DFT results

WZrO<sub>4</sub> (I4<sub>1</sub>/amd, tetragonal), (110) face, film thickness 3.5 Å; DFT-HSE06 (remark: doubtful: it includes the strain energy of another functional's geometry); surface energy 0.85 J/m^2
Zn<sub>11</sub>Ca<sub>2</sub>Ba (Immm, orthorhombic); SG4; density of states within about 0.4 eV of the Fermi energy 0.356 states/eV per atom; E<sub>mix</sub> (ref. Ca<sub>3</sub>Zn<sub>11</sub> and Ba<sub>3</sub>Zn<sub>11</sub>, both Immm) -13.39 meV/atom
GaAgTe<sub>2</sub> (P2<sub>1</sub>/c, monoclinic), (010) face, film thickness 4.1 Å; PET-OMat-S+D3(BJ) (machine-learned potential); surface energy 0.37 J/m^2
RbICl<sub>6</sub> (R-3m, rhombohedral); DD-RSH-CAM; median photon energy hν for optical transitions 6.393 eV
NbGdO<sub>4</sub> (C2/c, monoclinic), substitutional Cd impurity at the Nb site (Cd<sub>Nb</sub>), 1/4 substitution; DFT-PBEsol; total spin magnetic moment of the cell 25 μB; maximum local spin moment 6.821 μB
GaCoFe (I4mm, tetragonal); DFT-PBEsol; bulk modulus K 171 GPa
GaTi<sub>3</sub>C (C2/m, monoclinic), (110) face, film thickness 11.8 Å; DFT-HSE06; work function φ 2.98 eV
USiS (P4/nmm, tetragonal), (100) face, film thickness 3.7 Å; DFT-PBEsol; density of states within about 0.2 eV of the Fermi energy 1.631 states/eV per atom; spin polarization near E<sub>F</sub> 77.01 %; maximum local spin moment 1.947 μB
ordered HgS<sub>0.5</sub>Se<sub>0.5</sub> (I-42d, tetragonal); DFT-r2SCAN; V/N 27.7 Å3/atom
Ga<sub>2</sub>Ag<sub>7</sub>Au<sub>2</sub> (C2/m, monoclinic), (110) face, film thickness 4.6 Å; DFT-PBEsol; avg. NN distance r<sub>NN</sub> 2.659 Å; vertical distance between the film's topmost and bottommost nuclei 3.357 Å; shortest interatomic distance 2.596 Å
CuS<sub>2</sub> (R-3m, rhombohedral), neutral Cu antisite on the S site (Cu<sub>S</sub>), 24-atom supercell, Cu-rich conditions; DFT-r2SCAN; E<sub>f</sub> 0.71 eV
FeCsI<sub>4</sub> (P2<sub>1</sub>/c, monoclinic), substitutional S impurity at the I site (S<sub>I</sub>) (site 4 of 4), 1/16 substitution; DFT-r2SCAN (remark: not the ground state); calculated largest energy gap near the Fermi level 0.884 eV; calculated electronic gap between occupied and empty levels 0.884 eV
InTe-II, substitutional Be impurity at the In site (Be<sub>In</sub>), 1/16 substitution; r²SCAN+SOC (remark: doubtful: it includes the strain energy of another functional's geometry); ΔE<sub>sub</sub> 0.93 eV
VMnMgP<sub>2</sub>O<sub>8</sub>F<sub>2</sub> (P-1, triclinic); r²SCAN+rVV10; maximum local spin moment 3.778 μB
W<sub>5</sub>Ta<sub>2</sub>Ti (I4/mmm, tetragonal), substitutional Sc impurity at the Ti site (Sc<sub>Ti</sub>), 1/4 substitution; DFT-HSE06; density of states within about 0.4 eV of the Fermi energy 0.742 states/eV per atom
NaBH<sub>3</sub> (P-1, triclinic), (110) face, film thickness 11.2 Å; TM; ionization energy 5.09 eV